Relaxed structures from a DFT study of CH3N adsorbed on Al/Ru-terminated RuAl(110)

They can include metastable forms and reference structures, such as a clean host or a free molecule. Learned potentials proposed many of the starting structures, and made any amorphous part.

A slab (Al32CH3NRu32), relaxed in rev-vdW-DF2 with the first 32 atoms held:
69
Lattice="10.3674 0 0 -3.4558 9.7744 0 0 0 22.5" pbc="T T F"
Ru 0.864 1.222 6
Al 3.456 1.222 6
Ru 6.048 1.222 6
Al 8.639 1.222 6
Al 0 3.665 6
Ru 2.592 3.665 6
Al 5.184 3.665 6
Ru 7.776 3.665 6
Ru -0.864 6.109 6
Al 1.728 6.109 6
Ru 4.32 6.109 6
Al 6.912 6.109 6
Al -1.728 8.553 6
Ru 0.864 8.553 6
Al 3.456 8.553 6
Ru 6.048 8.553 6
Al 0 0 8.116
Ru 2.592 0 8.116
Al 5.184 0 8.116
Ru 7.776 0 8.116
Ru -0.864 2.444 8.116
Al 1.728 2.444 8.116
Ru 4.32 2.444 8.116
Al 6.912 2.444 8.116
Al -1.728 4.887 8.116
Ru 0.864 4.887 8.116
Al 3.456 4.887 8.116
Ru 6.048 4.887 8.116
Ru -2.592 7.331 8.116
Al 0 7.331 8.116
Ru 2.592 7.331 8.116
Al 5.184 7.331 8.116
Ru 0.866 1.219 10.205
Al 3.445 1.23 10.211
Ru 6.044 1.208 10.216
Al 8.648 1.23 10.185
Al 0.001 3.664 10.234
Ru 2.595 3.665 10.205
Al 5.184 3.663 10.211
Ru 7.777 3.666 10.199
Ru -0.864 6.108 10.199
Al 1.723 6.098 10.185
Ru 4.318 6.12 10.24
Al 6.918 6.105 10.211
Al -1.725 8.553 10.211
Ru 0.876 8.561 10.216
Al 3.459 8.551 10.215
Ru 6.037 8.55 10.241
Ru 2.576 0.017 12.308
Al 5.109 0.053 12.31
Al 6.885 2.424 12.337
Ru 9.465 2.38 12.305
Ru 4.298 2.453 12.309
Al -1.668 4.845 12.339
Ru 6.102 4.837 12.304
Ru 0.911 4.944 12.305
Al 3.49 4.872 12.319
Ru -2.526 7.296 12.304
Al 0.009 7.362 12.337
Al -3.431 9.747 12.319
Ru 7.727 0.01 12.356
Al 1.689 2.471 12.352
Al 5.324 7.232 12.373
Ru 2.566 7.373 12.355
N 4.068 8.119 13.489
C 3.898 8.238 14.934
H 3.018 8.856 15.184
H 3.763 7.239 15.384
H 4.791 8.701 15.386

A slab (Al32CH3NRu32), relaxed in rev-vdW-DF2 with the first 32 atoms held:
69
Lattice="10.3674 0 0 -3.4558 9.7744 0 0 0 22.5" pbc="T T F"
Ru 0.864 1.222 6
Al 3.456 1.222 6
Ru 6.048 1.222 6
Al 8.639 1.222 6
Al 0 3.665 6
Ru 2.592 3.665 6
Al 5.184 3.665 6
Ru 7.776 3.665 6
Ru -0.864 6.109 6
Al 1.728 6.109 6
Ru 4.32 6.109 6
Al 6.912 6.109 6
Al -1.728 8.553 6
Ru 0.864 8.553 6
Al 3.456 8.553 6
Ru 6.048 8.553 6
Al 0 0 8.116
Ru 2.592 0 8.116
Al 5.184 0 8.116
Ru 7.776 0 8.116
Ru -0.864 2.444 8.116
Al 1.728 2.444 8.116
Ru 4.32 2.444 8.116
Al 6.912 2.444 8.116
Al -1.728 4.887 8.116
Ru 0.864 4.887 8.116
Al 3.456 4.887 8.116
Ru 6.048 4.887 8.116
Ru -2.592 7.331 8.116
Al 0 7.331 8.116
Ru 2.592 7.331 8.116
Al 5.184 7.331 8.116
Ru 0.86 1.216 10.204
Al 3.461 1.225 10.223
Ru 6.047 1.222 10.207
Al 8.635 1.216 10.205
Al 0.001 3.671 10.223
Ru 2.592 3.664 10.227
Al 5.183 3.66 10.222
Ru 7.775 3.666 10.214
Ru -0.863 6.109 10.208
Al 1.723 6.106 10.222
Ru 4.324 6.115 10.203
Al 6.916 6.115 10.205
Al -1.732 8.547 10.205
Ru 0.864 8.552 10.214
Al 3.46 8.559 10.205
Ru 6.048 8.553 10.21
Ru 7.768 0.005 12.315
Al 5.159 0.068 12.319
Al 6.842 2.445 12.319
Ru 9.447 2.418 12.295
Ru 4.235 2.509 12.325
Ru 0.956 4.828 12.325
Al -1.655 4.885 12.319
Ru 6.105 4.912 12.296
Ru -2.584 7.325 12.315
Al 0.025 7.265 12.319
Al 5.192 7.342 12.342
Ru 2.597 7.392 12.296
Ru -0.868 9.712 12.295
Al 6.904 9.762 12.343
Al 1.635 2.311 12.376
Al 3.548 5.016 12.371
N 2.587 3.664 13.386
C 2.595 3.676 14.868
H 3.16 2.815 15.26
H 1.566 3.621 15.261
H 3.061 4.598 15.253

A slab (Al32CH3NRu32), relaxed in rev-vdW-DF2 with the first 32 atoms held:
69
Lattice="10.3674 0 0 -3.4558 9.7744 0 0 0 22.5" pbc="T T F"
Ru 0.864 1.222 6
Al 3.456 1.222 6
Ru 6.048 1.222 6
Al 8.639 1.222 6
Al 0 3.665 6
Ru 2.592 3.665 6
Al 5.184 3.665 6
Ru 7.776 3.665 6
Ru -0.864 6.109 6
Al 1.728 6.109 6
Ru 4.32 6.109 6
Al 6.912 6.109 6
Al -1.728 8.553 6
Ru 0.864 8.553 6
Al 3.456 8.553 6
Ru 6.048 8.553 6
Al 0 0 8.116
Ru 2.592 0 8.116
Al 5.184 0 8.116
Ru 7.776 0 8.116
Ru -0.864 2.444 8.116
Al 1.728 2.444 8.116
Ru 4.32 2.444 8.116
Al 6.912 2.444 8.116
Al -1.728 4.887 8.116
Ru 0.864 4.887 8.116
Al 3.456 4.887 8.116
Ru 6.048 4.887 8.116
Ru -2.592 7.331 8.116
Al 0 7.331 8.116
Ru 2.592 7.331 8.116
Al 5.184 7.331 8.116
Ru 0.853 1.22 10.241
Al 3.458 1.222 10.211
Ru 6.06 1.23 10.217
Al 8.643 1.22 10.215
Al 0.009 3.674 10.185
Ru 2.593 3.663 10.205
Al 5.172 3.674 10.211
Ru 7.772 3.652 10.216
Ru -0.863 6.11 10.199
Al 1.729 6.108 10.234
Ru 4.323 6.109 10.205
Al 6.912 6.107 10.211
Al -1.722 8.549 10.212
Al 3.451 8.542 10.185
Ru 0.864 8.551 10.199
Ru 6.046 8.564 10.241
Al 5.192 0.033 12.337
Al 1.752 2.416 12.319
Ru 4.302 2.462 12.309
Al 6.835 2.498 12.309
Ru 0.824 4.824 12.305
Ru 6.025 4.898 12.309
Al 8.611 4.869 12.337
Ru -2.537 7.281 12.304
Al 0.059 7.289 12.339
Al 5.218 7.318 12.319
Ru 2.638 7.389 12.305
Ru -0.798 9.74 12.304
Ru 7.748 0.043 12.355
Ru 9.453 2.456 12.355
Al 3.416 4.915 12.352
Al -3.315 9.676 12.375
N 9.252 0.789 13.488
C 9.075 0.915 14.932
H 8.179 1.512 15.175
H -0.413 1.406 15.382
H 5.511 9.692 15.39
